Calculations on a sheet of TaMo2S3Se3 (space group Cm) (2 layers) with r2SCAN-L (remark: doubtful) yield an E_vac − EF of 5.6 eV.

Calculations on the (101) surface of Nb2Pd (space group I4/mcm) (6.0 Å film) with GGA-PBEsol yield an E_vac − EF of 4.3 eV.

With GGA-PBEsol, we obtain for the VNiGe(010) surface (space group P21/m) (8.1 Å film) an E_vac − EF of 4.7 eV.

With HSE06 hybrid DFT, we obtain for a (100) film of Zr2PtSi2Ge (about 8 Å thick (on the ordered crystal's own axes), with Ta for the outermost Ge) an E_vac − EF of 4.1 eV.

With DFT-LDA, we obtain for the (10-11) surface of MgNi2In4 (space group R-3m) (11.1 Å film) an E_vac − EF of 4.2 eV.

With BEEF-vdW, we obtain for the BaMg2Sn2(100) surface (space group P4/nmm) (7.3 Å film) an E_vac − EF of 3.7 eV.

Calculations on the (110) surface of thorium monoselenide (ThSe) (space group Pm-3m) (10.2 Å film) with GGA-PBEsol yield an E_vac − EF of 2.7 eV.

With GGA-PBEsol, we obtain for a (100) slab of tin monoarsenide (SnAs) (about 8 Å thick, with Ga for the outermost Sn) an E_vac − EF of 4.6 eV.

With sX-LDA, we obtain for the AuCu3-type YTl3(111) surface (8.1 Å film) an E_vac − EF of 4.0 eV.

With r2SCAN+SOC, we obtain for the Y3AsS2(11-20) surface (space group P-3m1) (3.9 Å film) an E_vac − EF of 2.7 eV.

With r2SCAN meta-GGA, we obtain for the (110) surface of Ca2Zn3Ge (space group Pmc21) (7.6 Å film) an E_vac − EF of 4.3 eV.

Calculations on the LuNiAl2(001) surface (space group Cmcm) (6.8 Å film) with r2SCAN meta-GGA yield an E_vac − EF of 4.0 eV.

Calculations on the (010) surface of HfNb2Sn (space group P21/m) (5.4 Å film) with HSE12s yield an E_vac − EF of 3.9 eV.

With vdW-DF-cx, we obtain for the MgSc3In(001) surface (space group Cmcm) (4.6 Å film) an E_vac − EF of 2.9 eV.

With r2SCAN meta-GGA, we obtain for the Ti2TaMn3(101) surface (space group P4/mmm) (11.3 Å film) (remark: doubtful) an E_vac − EF of 3.8 eV.

Calculations on the Hf3Cu4Si2(10-10) surface (space group P-62m) (10.8 Å film) with r2SCAN meta-GGA yield an E_vac − EF of 3.5 eV.

Calculations on a (110) slab of TiTa2Ru4Al (about 9 Å thick, with Ga for the outermost Al) with HSE06 hybrid DFT yield an E_vac − EF of 4.6 eV.

With vdW-DF-cx, we obtain for the Ca3Bi2Sb(10-10) surface (space group P63/mcm) (14.3 Å film) (remark: doubtful) an E_vac − EF of 3.5 eV.

With r2SCAN meta-GGA, we obtain for a (10-11) slab of Pt2PdIn4 (about 7 Å thick (on the ordered crystal's own axes)) an E_vac − EF of 4.3 eV.

With HSE06+D3(BJ), we obtain for a 2D sheet of Ti2SiAsTe2 (space group P-4m2) (2 layers) (remark: doubtful) an E_vac − EF of 4.8 eV.

With GGA-PBEsol, we obtain for a (100) film of Pd5Ni7 (about 12 Å thick ({10-12} on the underlying hexagonal axes), with Pt for the outermost Pd) an E_vac − EF of 5.2 eV.

With r2SCAN+rVV10, we obtain for the AuNiBi2(10-10) surface (space group P-3m1) (11.3 Å film) an E_vac − EF of 4.2 eV.

With GGA-PBEsol, we obtain for the (11-20) surface of Hf2S (space group P-3m1) (5.1 Å film) an E_vac − EF of 3.6 eV.

Calculations on the AuAg5Zn6(100) surface (space group C2/m) (20.3 Å film) with SG4 (remark: doubtful: the k-mesh, or the interpolation on it, may be too coarse) yield an E_vac − EF of 4.6 eV.